Relaxed structures from a DFT study of CdTe (F-43m); in tension along [221]

They can include metastable forms, forms that only their symmetry keeps from distorting, and reference structures, such as a clean host or a free molecule. Many lattices were held, and may come from another functional.

The crystal (CdTe), relaxed in r2SCAN with its tensile strain held at 1% and its other strains free:
{"group": "Cm", "cell": {"a": 8.0, "b": 4.63, "c": 4.678, "beta": 125.39}, "sites": [["Cd", "2a", 0.499, 0.5, 0.9981], ["Te", "2a", 0.251, 0.5, 0.2519]]}

The crystal (CdTe), relaxed in r2SCAN with its tensile strain held at 2.5% and its other strains free:
{"group": "Cm", "cell": {"a": 7.959, "b": 4.626, "c": 4.743, "beta": 125.58}, "sites": [["Cd", "2a", 0.4975, 0.5, 0.9951], ["Te", "2a", 0.2525, 0.5, 0.2549]]}

The crystal (CdTe), relaxed in r2SCAN with its tensile strain held at 5% and its other strains free:
{"group": "Cm", "cell": {"a": 7.894, "b": 4.623, "c": 4.858, "beta": 126.14}, "sites": [["Cd", "2a", 0.4953, 0.5, 0.9915], ["Te", "2a", 0.2547, 0.5, 0.2585]]}

The crystal (CdTe), relaxed in r2SCAN with its tensile strain held at 7.5% and its other strains free:
{"group": "Cm", "cell": {"a": 7.841, "b": 4.619, "c": 4.978, "beta": 126.9}, "sites": [["Cd", "2a", 0.493, 0.5, 0.9885], ["Te", "2a", 0.257, 0.5, 0.2615]]}

The crystal (CdTe), relaxed in r2SCAN with its tensile strain held at 10% and its other strains free:
{"group": "Cm", "cell": {"a": 7.791, "b": 4.621, "c": 5.103, "beta": 127.84}, "sites": [["Cd", "2a", 0.4909, 0.5, 0.9861], ["Te", "2a", 0.2591, 0.5, 0.2639]]}

The crystal (CdTe), relaxed in r2SCAN with its tensile strain held at 12.5% and its other strains free:
{"group": "Cm", "cell": {"a": 7.74, "b": 4.63, "c": 5.231, "beta": 128.98}, "sites": [["Cd", "2a", 0.489, 0.5, 0.9842], ["Te", "2a", 0.261, 0.5, 0.2658]]}

The crystal (CdTe), relaxed in r2SCAN with its tensile strain held at 15% and its other strains free:
{"group": "Cm", "cell": {"a": 7.694, "b": 4.642, "c": 5.363, "beta": 130.35}, "sites": [["Cd", "2a", 0.4871, 0.5, 0.9828], ["Te", "2a", 0.2629, 0.5, 0.2672]]}

The crystal (CdTe), relaxed in r2SCAN with its tensile strain held at 17.5% and its other strains free:
{"group": "Cm", "cell": {"a": 7.65, "b": 4.659, "c": 5.501, "beta": 131.96}, "sites": [["Cd", "2a", 0.485, 0.5, 0.9815], ["Te", "2a", 0.265, 0.5, 0.2685]]}

The crystal (CdTe), relaxed in r2SCAN with its tensile strain held at 22.5% and its other strains free:
{"group": "Cm", "cell": {"a": 7.548, "b": 4.684, "c": 5.233, "beta": 130.03}, "sites": [["Cd", "2a", 0.0005, 0, 0.0245], ["Te", "2a", 0.4995, 0, 0.7255]]}

The crystal (CdTe), relaxed in r2SCAN with its tensile strain held at 25% and its other strains free:
{"group": "Cm", "cell": {"a": 7.527, "b": 4.673, "c": 4.978, "beta": 127.96}, "sites": [["Cd", "2a", 0.4982, 0.5, 0.0304], ["Te", "2a", 0.0018, 0.5, 0.7196]]}

The crystal (CdTe), relaxed in r2SCAN with its tensile strain held at 20% and its other strains free:
{"group": "Cm", "cell": {"a": 7.596, "b": 4.673, "c": 5.473, "beta": 132.12}, "sites": [["Cd", "2a", 0.0025, 0, 0.0216], ["Te", "2a", 0.4975, 0, 0.7284]]}

The crystal (CdTe), relaxed in PBEsol with its tensile strain held at 1% and its other strains free:
{"group": "Cm", "cell": {"a": 7.921, "b": 4.584, "c": 4.631, "beta": 125.39}, "sites": [["Cd", "2a", 0.499, 0.5, 0.998], ["Te", "2a", 0.251, 0.5, 0.252]]}

The crystal (CdTe), relaxed in PBEsol with its tensile strain held at 2.5% and its other strains free:
{"group": "Cm", "cell": {"a": 7.88, "b": 4.579, "c": 4.696, "beta": 125.56}, "sites": [["Cd", "2a", 0.4975, 0.5, 0.995], ["Te", "2a", 0.2525, 0.5, 0.255]]}

The crystal (CdTe), relaxed in PBEsol with its tensile strain held at 5% and its other strains free:
{"group": "Cm", "cell": {"a": 7.816, "b": 4.575, "c": 4.809, "beta": 126.1}, "sites": [["Cd", "2a", 0.4951, 0.5, 0.9912], ["Te", "2a", 0.2549, 0.5, 0.2588]]}

The crystal (CdTe), relaxed in PBEsol with its tensile strain held at 7.5% and its other strains free:
{"group": "Cm", "cell": {"a": 7.759, "b": 4.572, "c": 4.925, "beta": 126.76}, "sites": [["Cd", "2a", 0.4928, 0.5, 0.9878], ["Te", "2a", 0.2572, 0.5, 0.2622]]}

The crystal (CdTe), relaxed in PBEsol with its tensile strain held at 10% and its other strains free:
{"group": "Cm", "cell": {"a": 7.707, "b": 4.572, "c": 5.048, "beta": 127.7}, "sites": [["Cd", "2a", 0.4907, 0.5, 0.9853], ["Te", "2a", 0.2593, 0.5, 0.2647]]}

The crystal (CdTe), relaxed in PBEsol with its tensile strain held at 12.5% and its other strains free:
{"group": "Cm", "cell": {"a": 7.654, "b": 4.579, "c": 5.173, "beta": 128.78}, "sites": [["Cd", "2a", 0.4886, 0.5, 0.983], ["Te", "2a", 0.2614, 0.5, 0.267]]}

The crystal (CdTe), relaxed in PBEsol with its tensile strain held at 15% and its other strains free:
{"group": "Cm", "cell": {"a": 7.604, "b": 4.592, "c": 5.304, "beta": 130.15}, "sites": [["Cd", "2a", 0.4866, 0.5, 0.9813], ["Te", "2a", 0.2634, 0.5, 0.2687]]}

The crystal (CdTe), relaxed in PBEsol with its tensile strain held at 22.5% and its other strains free:
{"group": "Cm", "cell": {"a": 7.368, "b": 4.639, "c": 4.983, "beta": 128.82}, "sites": [["Cd", "2a", 0.0056, 0, 0.0368], ["Te", "2a", 0.4944, 0, 0.7132]]}

The crystal (CdTe), relaxed in PBEsol with its tensile strain held at 21.25% and its other strains free:
{"group": "Cm", "cell": {"a": 7.42, "b": 4.642, "c": 5.188, "beta": 130.34}, "sites": [["Cd", "2a", 0.0047, 0, 0.0295], ["Te", "2a", 0.4953, 0, 0.7205]]}

The crystal (CdTe), relaxed in PBEsol with its tensile strain held at 20% and its other strains free:
{"group": "Cm", "cell": {"a": 7.466, "b": 4.63, "c": 5.354, "beta": 131.66}, "sites": [["Cd", "2a", 0.0047, 0, 0.0262], ["Te", "2a", 0.4953, 0, 0.7238]]}

The crystal (CdTe), relaxed in PBEsol with its tensile strain held at 19.04% and its other strains free:
{"group": "Cm", "cell": {"a": 7.483, "b": 4.625, "c": 5.439, "beta": 132.43}, "sites": [["Cd", "2a", 0.005, 0, 0.0249], ["Te", "2a", 0.495, 0, 0.7251]]}

The crystal (CdTe), relaxed in PBEsol with its tensile strain held at 17.5% and its other strains free:
{"group": "Cm", "cell": {"a": 7.531, "b": 4.613, "c": 5.444, "beta": 132.01}, "sites": [["Cd", "2a", 0.4833, 0.5, 0.9783], ["Te", "2a", 0.2667, 0.5, 0.2717]]}

The crystal (CdTe), relaxed in RPBE with its tensile strain held at 1% and its other strains free:
{"group": "Cm", "cell": {"a": 8.202, "b": 4.745, "c": 4.794, "beta": 125.36}, "sites": [["Cd", "2a", 0.4992, 0.5, 0.9984], ["Te", "2a", 0.2508, 0.5, 0.2516]]}

The crystal (CdTe), relaxed in RPBE with its tensile strain held at 2.5% and its other strains free:
{"group": "Cm", "cell": {"a": 8.166, "b": 4.74, "c": 4.86, "beta": 125.52}, "sites": [["Cd", "2a", 0.4979, 0.5, 0.9959], ["Te", "2a", 0.2521, 0.5, 0.2541]]}

The crystal (CdTe), relaxed in RPBE with its tensile strain held at 5% and its other strains free:
{"group": "Cm", "cell": {"a": 8.117, "b": 4.736, "c": 4.976, "beta": 125.96}, "sites": [["Cd", "2a", 0.4963, 0.5, 0.9932], ["Te", "2a", 0.2537, 0.5, 0.2568]]}

The crystal (CdTe), relaxed in RPBE with its tensile strain held at 7.5% and its other strains free:
{"group": "Cm", "cell": {"a": 8.072, "b": 4.731, "c": 5.093, "beta": 126.48}, "sites": [["Cd", "2a", 0.4948, 0.5, 0.9912], ["Te", "2a", 0.2552, 0.5, 0.2588]]}

The crystal (CdTe), relaxed in RPBE with its tensile strain held at 10% and its other strains free:
{"group": "Cm", "cell": {"a": 8.043, "b": 4.728, "c": 5.217, "beta": 127.22}, "sites": [["Cd", "2a", 0.4936, 0.5, 0.9904], ["Te", "2a", 0.2564, 0.5, 0.2596]]}

The crystal (CdTe), relaxed in RPBE with its tensile strain held at 12.5% and its other strains free:
{"group": "Cm", "cell": {"a": 8.012, "b": 4.728, "c": 5.339, "beta": 127.92}, "sites": [["Cd", "2a", 0.4928, 0.5, 0.9904], ["Te", "2a", 0.2572, 0.5, 0.2596]]}

The crystal (CdTe), relaxed in RPBE with its tensile strain held at 17.5% and its other strains free:
{"group": "Cm", "cell": {"a": 8.009, "b": 4.737, "c": 5.562, "beta": 128.44}, "sites": [["Cd", "2a", 0.4949, 0.5, 0.0035], ["Te", "2a", 0.2551, 0.5, 0.2465]]}

The crystal (CdTe), relaxed in RPBE with its tensile strain held at 16.25% and its other strains free:
{"group": "Cm", "cell": {"a": 7.998, "b": 4.734, "c": 5.512, "beta": 128.57}, "sites": [["Cd", "2a", 0.4934, 0.5, 0.9973], ["Te", "2a", 0.2566, 0.5, 0.2527]]}

The crystal (CdTe), relaxed in RPBE with its tensile strain held at 15% and its other strains free:
{"group": "Cm", "cell": {"a": 7.994, "b": 4.731, "c": 5.456, "beta": 128.45}, "sites": [["Cd", "2a", 0.4927, 0.5, 0.994], ["Te", "2a", 0.2573, 0.5, 0.256]]}
